First-principles data

1. Ge₄₉Sb₁₇Se₃₄ glass (at.%): r²SCAN+rVV10 (remark: a learned potential made the glass) density 5.150 g/cm^3, tensile modulus 39.6 GPa, mean coordination number (MCN) 3.19, average distance between bonded atoms 2.542 Å, formation energy E_f -0.0212 eV/atom
2. glassy Co₇₁Nb₁₇B₁₂ (at.%): r²SCAN (remark: a learned potential made the glass) density 8.596 g/cm^3, mean coordination number (MCN) 12.2, average distance between bonded atoms 2.522 Å, formation energy E_f 0.0207 eV/atom
3. Ge₂₁P₁₅Te₃₅Se₂₉ glass (at.%): r²SCAN+rVV10 (remark: a learned potential made the glass) density 4.646 g/cm^3, tensile modulus 20.0 GPa, mean coordination number (MCN) 2.60, average distance between bonded atoms 2.486 Å, formation energy E_f -0.00546 eV/atom
4. (SiO₂)₀.₇₀₁(Al₂O₃)₀.₂₉₉ glass: r²SCAN+rVV10 (remark: a learned potential made the glass) density 2.588 g/cm^3, tensile modulus 83.7 GPa, mean cationic coordination number ⟨CN⟩ 4.15, average distance between bonded atoms 1.703 Å, formation energy E_f -3.02 eV/atom
5. (In₂O₃)₀.₄₈₁(ZnO)₀.₃₇(SiO₂)₀.₁₄₈ glass: r²SCAN+rVV10 (remark: a learned potential made the glass) density 6.199 g/cm^3, tensile modulus 106 GPa, mean cationic coordination number ⟨CN⟩ 5.15, average distance between bonded atoms 2.087 Å, formation energy E_f -1.88 eV/atom
6. (HfO₂)₀.₈₁(Y₂O₃)₀.₁₉ glass: r²SCAN+rVV10 (remark: a learned potential made the glass) density 8.214 g/cm^3, tensile modulus 144 GPa, mean cationic coordination number ⟨CN⟩ 6.54, average distance between bonded atoms 2.180 Å, formation energy E_f -3.79 eV/atom
7. (SiO₂)₀.₅₉(ZnO)₀.₃₂(GeO₂)₀.₀₉ glass: r²SCAN+rVV10 (remark: a learned potential made the glass) density 3.063 g/cm^3, tensile modulus 53.5 GPa, mean cationic coordination number ⟨CN⟩ 3.95, average distance between bonded atoms 1.744 Å, formation energy E_f -2.47 eV/atom
8. Ge₄₈Te₁₃Se₃₉ glass (at.%): r²SCAN+rVV10 (remark: a learned potential made the glass) density 4.922 g/cm^3, tensile modulus 27.8 GPa, mean coordination number (MCN) 2.97, average distance between bonded atoms 2.538 Å, formation energy E_f -0.0776 eV/atom
9. (SnO₂)₀.₇₆₃(ZnO)₀.₁₆₁(In₂O₃)₀.₀₇₅ glass: r²SCAN+rVV10 (remark: a learned potential made the glass) density 6.431 g/cm^3, tensile modulus 119 GPa, mean cationic coordination number ⟨CN⟩ 5.57, average distance between bonded atoms 2.069 Å, formation energy E_f -1.73 eV/atom
10. (Ta₂O₅)₀.₇₂(La₂O₃)₀.₁₆(Al₂O₃)₀.₁₂ glass: r²SCAN+rVV10 (remark: a learned potential made the glass) density 7.222 g/cm^3, tensile modulus 93.7 GPa, mean cationic coordination number ⟨CN⟩ 5.96, average distance between bonded atoms 2.074 Å, formation energy E_f -3.18 eV/atom
11. glassy W₆₇Ni₂₁Al₁₂ (at.%): r²SCAN (remark: a learned potential made the glass) density 15.48 g/cm^3, mean coordination number (MCN) 12.6, average distance between bonded atoms 2.779 Å, formation energy E_f 0.214 eV/atom
12. Ge₂₆Si₇Sb₅Se₁₂.₄S₄₉.₆ glass (at.%): a learned potential density 3.097 g/cm^3, number of atoms per unit volume 35.44 atoms/nm³, average CN 2.70
13. amorphous Ge40Te38.4Se21.6: a learned potential density 4.982 g/cm^3, number of atoms per unit volume 31.55 atoms/nm³, average CN 2.87
14. (HfO₂)₀.₇(ZnO)₀.₃ glass: r²SCAN+rVV10 (remark: a learned potential made the glass) density 8.689 g/cm^3, tensile modulus 130 GPa, mean cationic coordination number ⟨CN⟩ 5.85, average distance between bonded atoms 2.082 Å, formation energy E_f -3.24 eV/atom
15. (HfO₂)₀.₆₁₅(BaO)₀.₃₅₉(Sc₂O₃)₀.₀₂₆ glass: r²SCAN+rVV10 (remark: a learned potential made the glass) density 7.381 g/cm^3, tensile modulus 76.5 GPa, mean cationic coordination number ⟨CN⟩ 6.30, average distance between bonded atoms 2.350 Å, formation energy E_f -3.57 eV/atom
16. Al₀.₆₂B₀.₂Si₀.₁₈O₀.₆₃₆N₀.₆₃₆ glass: r²SCAN+rVV10 (remark: a learned potential made the glass) density 2.829 g/cm^3, tensile modulus 170 GPa, mean cationic coordination number ⟨CN⟩ 3.96, average distance between bonded atoms 1.759 Å, formation energy E_f -2.04 eV/atom
17. amorphous Mo52Ta26Si22: r²SCAN (remark: a learned potential made the glass) density 10.75 g/cm^3, mean coordination number (MCN) 12.5, average distance between bonded atoms 2.854 Å, formation energy E_f -0.0576 eV/atom
18. (SiO₂)₀.₅₇(CaO)₀.₄₃ glass: r²SCAN+rVV10 (remark: a learned potential made the glass) density 2.694 g/cm^3, tensile modulus 65.4 GPa, mean cationic coordination number ⟨CN⟩ 4.88, average distance between bonded atoms 2.028 Å, formation energy E_f -3.17 eV/atom
19. (SiO₂)₀.₉₂(CaO)₀.₀₈ glass: r²SCAN+rVV10 (remark: a learned potential made the glass) density 2.381 g/cm^3, tensile modulus 75.2 GPa, mean cationic coordination number ⟨CN⟩ 4.13, average distance between bonded atoms 1.705 Å, formation energy E_f -3.00 eV/atom
20. amorphous Hf88Al7Si5 oxide: r²SCAN+rVV10 (remark: a learned potential made the glass) density 8.718 g/cm^3, tensile modulus 137 GPa, mean cationic coordination number ⟨CN⟩ 6.10, average distance between bonded atoms 2.069 Å, formation energy E_f -3.65 eV/atom
21. amorphous Al29Si27Mg23K21 oxide: r²SCAN+rVV10 (remark: a learned potential made the glass) density 2.571 g/cm^3, tensile modulus 72.4 GPa, mean cationic coordination number ⟨CN⟩ 4.84, average distance between bonded atoms 2.142 Å, formation energy E_f -2.95 eV/atom
22. amorphous Fe65Co24B11: r²SCAN (remark: a learned potential made the glass) density 7.750 g/cm^3, mean coordination number (MCN) 12.4, average distance between bonded atoms 2.511 Å, formation energy E_f 0.0487 eV/atom
23. Sr₀.₅₇Si₀.₄₃O₀.₉₅₃N₀.₃₁₈ glass: a learned potential density 3.864 g/cm^3, number of atoms per unit volume 64.68 atoms/nm³, mean cationic coordination number 5.558
24. glassy Fe₇₃Ga₁₅P₁₂ (at.%): r²SCAN (remark: a learned potential made the glass) density 7.356 g/cm^3, mean coordination number (MCN) 12.0, average distance between bonded atoms 2.588 Å, formation energy E_f -0.0635 eV/atom
25. amorphous Zn79Ga21 oxide: r²SCAN+rVV10 (remark: a learned potential made the glass) density 5.327 g/cm^3, tensile modulus 83.9 GPa, mean cationic coordination number ⟨CN⟩ 4.13, average distance between bonded atoms 1.957 Å, formation energy E_f -1.64 eV/atom
26. amorphous Sb13Ga8Te79: a learned potential density 5.837 g/cm^3, number of atoms per unit volume 28.76 atoms/nm³, average CN 2.84
27. amorphous Al78La12Sr10 oxide: r²SCAN+rVV10 (remark: a learned potential made the glass) density 3.791 g/cm^3, tensile modulus 118 GPa, mean cationic coordination number ⟨CN⟩ 4.99, average distance between bonded atoms 2.035 Å, formation energy E_f -3.32 eV/atom
28. Ge₃₁Te₄₈Se₂₁ glass (at.%): r²SCAN+rVV10 (remark: a learned potential made the glass) density 5.008 g/cm^3, tensile modulus 19.2 GPa, mean coordination number (MCN) 2.65, average distance between bonded atoms 2.575 Å, formation energy E_f -0.0166 eV/atom
29. (ZnO)₀.₄₄₃(SnO₂)₀.₂₉₁(Ga₂O₃)₀.₁₃₉(In₂O₃)₀.₁₂₇ glass: r²SCAN+rVV10 (remark: a learned potential made the glass) density 6.096 g/cm^3, tensile modulus 105 GPa, mean cationic coordination number ⟨CN⟩ 5.02, average distance between bonded atoms 2.032 Å, formation energy E_f -1.76 eV/atom
30. (ZrO₂)₀.₉(GeO₂)₀.₀₅(TeO₂)₀.₀₅ glass: r²SCAN+rVV10 (remark: a learned potential made the glass) density 5.435 g/cm^3, tensile modulus 133 GPa, mean cationic coordination number ⟨CN⟩ 6.34, average distance between bonded atoms 2.120 Å, formation energy E_f -3.43 eV/atom
31. La₀.₅Si₀.₃₉Mg₀.₁₁O₁.₁₅₂N₀.₃₂₅ glass: r²SCAN+rVV10 (remark: a learned potential made the glass) density 4.929 g/cm^3, tensile modulus 87.1 GPa, mean cationic coordination number ⟨CN⟩ 5.56, average distance between bonded atoms 2.242 Å, formation energy E_f -2.95 eV/atom
32. glassy Zr0.63Hf0.32La0.05O1.98: r²SCAN+rVV10 (remark: a learned potential made the glass) density 6.803 g/cm^3, tensile modulus 130 GPa, mean cationic coordination number ⟨CN⟩ 6.52, average distance between bonded atoms 2.148 Å, formation energy E_f -3.69 eV/atom